We ran DFT-LDA on the (0001) surface of Sc2WOs3 (P63/mmc) and found that its work function Φ is 3.19 eV.
We ran r2SCAN+rVV10 on the (0001) face of Ω-U₂Mo and found that its work function Φ is 4.03 eV.
We ran GGA-PBEsol on the (11-20) surface of Y4NiRh2Pd (R-3m) (no spin) and found that its work function Φ is 3.44 eV.
When the (0001) face of Cs₂ZnPb (No. 194) is calculated with r²SCAN, the work function Φ is 1.72 eV.
We ran r²SCAN on the (150) face of scandium digermanide (No. 63) and found that its work function Φ is 4.30 eV.
We ran r²SCAN on the (112̄2) face of MgNi₃Rh₃P₄ (No. 187) (spin polarisation off) and found that its work function Φ is 4.44 eV.
When the (10-10) surface of MgTa3N4 (P-3m1) is calculated with r²SCAN, the work function Φ is 3.55 eV.
We ran GGA-PBEsol on the (112) face of Ni₃ZnAlGe₅ (No. 71) (spin polarisation off) and found that its work function Φ is 4.39 eV.
We ran r²SCAN on the (100) face of TaAlSi (No. 43) and found that its work function Φ is 3.90 eV.
When the (111) surface of YMg2Si2 (P4/mmm) is calculated with r²SCAN, the work function Φ is 3.84 eV.
When the (211) face of TiTaRe₂ (No. 225) is calculated with r²SCAN, the work function Φ is 4.10 eV.
We ran r²SCAN on the (101̄2) face of thorium monosulphide (No. 194) and found that its work function Φ is 2.76 eV. In the lab, ThS (Fm-3m) shows a work function of 3.4 eV (Richardson value, A = 100 A/cm2K2, thermionic emission).
When the (211) face of LaRuSn₃ (No. 223) is calculated with r²SCAN, the work function Φ is 3.97 eV.
We ran r²SCAN on the (0001) face of 1T-tantalum carbosulfide and found that its work function Φ is 5.56 eV.
When the (312) surface of Nb12Ge3Sb (Fm-3) is calculated with r²SCAN, the work function Φ is 3.83 eV.
When the (0001) surface of Zr4AsN4Br2 (R-3m) is calculated with r2SCAN+rVV10, the work function Φ is 5.77 eV.
When the (001) face of TiNb₂Te (No. 129) is calculated with r2SCAN+rVV10, the work function Φ is 4.16 eV.
When the (101̄0) face of Ti₆ON (No. 163) is calculated with r²SCAN, the work function Φ is 3.17 eV.
We ran GGA-PBEsol on the (331) face of In₈GeO₈ (No. 225) and found that its work function Φ is 4.44 eV.
We ran GGA-PBEsol on the (001) face of YCo₂Si₂ (No. 139) (spin polarisation off) and found that its work function Φ is 2.82 eV.
When the (010) face of CoPtP₄ (No. 14) (spin polarisation off) is calculated with r²SCAN, the work function Φ is 5.01 eV.
When the (101̄0) face of Ni₁₁GaGe₆O₂₄ (No. 164) is calculated with r²SCAN, the work function Φ is 5.32 eV.
We ran r²SCAN on the (100) face of B1 cerium monosulfide and found that its work function Φ is 2.17 eV. Measurements on CeS (phase not stated) find a work function of 3.95 eV (1700 K, thermionic emission).
We ran r²SCAN on the (022̄1) face of CrNiSb₂ (No. 164) and found that its work function Φ is 4.51 eV.